formula	space group	case	method	remark	surface energy [J/m²]
ordered Cd0.8Hg0.2S0.6Te0.4	Cm	(010)-oriented surface, d_slab = 8.6 Å	PBEsol	-	0.28
Al5Ni	P-3m1	(10-10)-oriented surface, d_slab = 9.8 Å	MS0	doubtful: it includes the strain energy of another functional's geometry	1.06
BiAgYb	P6_3mc	(11-20)-oriented surface, d_slab = 9.6 Å	r2SCAN	-	0.74
GaNiTa	P-62m	(10-10)-oriented surface, d_slab = 5.4 Å	PBEsol	-	2.82
Pt2Ni3Al5	P4/mmm	(110) surface, 6.3 Å film	HISS	doubtful: it includes the strain energy of another functional's geometry	1.55
CaC4O4	I41/amd	(110) surface, 9.7 Å film	r2SCAN	-	0.43
Co2CuAl3	P4/mmm	(101) surface, 8.1 Å film	PBEsol	-	2.60
VZr2N2	C2/m	(110)-oriented surface, d_slab = 12.3 Å	PBEsol	-	2.84
Al5CuPtSr	Imm2	(010)-oriented surface, d_slab = 14.6 Å	SevenNet-0 (machine-learned potential)	-	0.88
potassium hexafluoroarsenate (KAsF6)	R-3m	(11-20)-oriented surface, d_slab = 7.5 Å	HSE06	-	0.07
Bi2OSF2	Pmc21	(110) surface, 10.3 Å film	HSE06	doubtful: it includes the strain energy of another functional's geometry	0.29
indium(III) oxide (In2O3)	C2/m	(001)-oriented surface, d_slab = 19.8 Å	SevenNet-0 (machine-learned potential)	-	0.70
InPd3	Pm-3m	(311)-oriented surface, d_slab = 4.8 Å	vdW-DF-C09	doubtful: it includes the strain energy of another functional's geometry	1.90
AgZrHfMg	P4mm	(110)-oriented surface, d_slab = 4.5 Å	HSE06	doubtful: it includes the strain energy of another functional's geometry	1.48
L12 InPt3	Pm-3m	(111)-oriented surface, d_slab = 4.6 Å	HSE06	doubtful: it includes the strain energy of another functional's geometry	1.54
SnAg2SSe2	Cmc2_1	(010)-oriented surface, d_slab = 3.6 Å	HSE06	-	0.21
Mo2WSi6	Fmmm	(010)-oriented surface, d_slab = 7.8 Å	PET-MAD-S 1.6 (machine-learned potential)	-	2.10
Al4ZnAs4Se	R3m	(11-20)-oriented surface, d_slab = 6.0 Å	vdW-DF3-opt2	doubtful: it includes the strain energy of another functional's geometry	0.85
scheelite-type calcium molybdate	I4_1/a	(001)-oriented surface, d_slab = 5.7 Å	LDA	-	0.70
Al2PdPtLa	P4/nmm	(100)-oriented surface, d_slab = 6.5 Å	HSE06	doubtful: it includes the strain energy of another functional's geometry	1.29
Ni2PtRu	I-4m2	(100)-oriented surface, d_slab = 5.4 Å	HISS	doubtful: it includes the strain energy of another functional's geometry	2.75
Pd3Ti3Ge2Si	P-62m	(10-10)-oriented surface, d_slab = 22.6 Å	HSE06	doubtful: it includes the strain energy of another functional's geometry	2.15
BiAgSr	F-43m	(110)-oriented surface, d_slab = 7.5 Å	PET-MAD-S 1.6 (machine-learned potential)	-	0.60
Sc4GeO8	C2/m	(100) surface, 10.1 Å film	r2SCAN+D3(BJ)	doubtful: it includes the strain energy of another functional's geometry	1.47
La2OSe2	Cmc2_1	(110)-oriented surface, d_slab = 4.0 Å	optPBE-vdW	doubtful: it includes the strain energy of another functional's geometry	0.75
Sr5Ca	P4/mmm	(110) surface, 13.1 Å film	r2SCAN	-	0.40
potassium nitrite (KNO2)	P2_1/c	(001)-oriented surface, d_slab = 6.7 Å	r2SCAN	-	0.14
MoHfN2	Pnma	(100)-oriented surface, d_slab = 13.6 Å	PET-OMat-S (machine-learned potential)	-	2.70
PtNbSi	Pnma	(001)-oriented surface, d_slab = 7.4 Å	LDA	doubtful: it includes the strain energy of another functional's geometry	2.70
ZrYB4	P6/mmm	(11-20)-oriented surface, d_slab = 6.4 Å	HSE06	doubtful: it includes the strain energy of another functional's geometry	3.07
CaAg3In	I4mm	(100) surface, 10.3 Å film	N12	doubtful: it includes the strain energy of another functional's geometry	0.71
CuRu2O6	P4_2/mnm	(100)-oriented surface, d_slab = 4.5 Å	r2SCAN	-	1.24